Computed values

Compound, Space group, Method, Result
cubic Rb2KCrF6, -, r2SCAN+U, occupation n_2p per F atom 5.7; F 2p-band center vs. VBM (occupied states) -3.43 eV
Pu(IO3)4, P42/n, r2SCAN+rVV10, occupation n_2p per O atom 4.8; O 2p-band center vs. VBM (occupied states) -2.82 eV
Ti3S4, C2/m, DFT (r2SCAN), occupation n_3d per Ti atom 2.8; centre of gravity of the occupied Ti 3d states with respect to the Fermi energy -2.81 eV; occupation n_3p per S atom 4.6; centre of gravity of the occupied S 3p states with respect to the Fermi energy -4.48 eV
Mg2 Rh4 Sn1 Ti1, P4/mmm, DFT (r2SCAN), occupation n_3d per Ti atom 2.7; centre of gravity of the occupied Ti 3d states with respect to the Fermi energy -2.92 eV; occupation n_4d per Rh atom 8.6; centre of gravity of the occupied Rh 4d states with respect to the Fermi energy -2.98 eV; occupation n_5s per Sn atom 1.3; centre of gravity of the occupied Sn 5s states with respect to the Fermi energy -8.93 eV
Cu5 Ge1 In1, P4/mmm, DFT (r2SCAN), occupation n_4s per Ge atom 1.5; centre of gravity of the occupied Ge 4s states with respect to the Fermi energy -9.45 eV; occupation n_4p per Ge atom 3.6; centre of gravity of the occupied Ge 4p states with respect to the Fermi energy -3.90 eV
Br1 F5 O3 Te1, P2_1/c, r2SCAN+rVV10, occupation n_5s per Te atom 0.7; Te 5s-band center vs. VBM (occupied states) -9.94 eV; occupation n_5p per Te atom 1.0; Te 5p-band center vs. VBM (occupied states) -5.96 eV; occupation n_4p per Br atom 2.5; Br 4p-band center vs. VBM (occupied states) -5.43 eV
B2 Ba2 Fe2 Mg1 O18 P4, P1, r2SCAN+U, occupation n_3p per P atom 1.1; P 3p-band center vs. VBM (occupied states) -7.17 eV; occupation n_2p per O atom 5.1; O 2p-band center vs. VBM (occupied states) -4.79 eV
K2 O5 Zr2, Pnna, DFT (r2SCAN), occupation n_3p per K atom 6.0; K 3p-band center vs. VBM (occupied states) -11.96 eV; occupation n_4d per Zr atom 1.8; Zr 4d-band center vs. VBM (occupied states) -2.51 eV; occupation n_2p per O atom 5.0; O 2p-band center vs. VBM (occupied states) -1.50 eV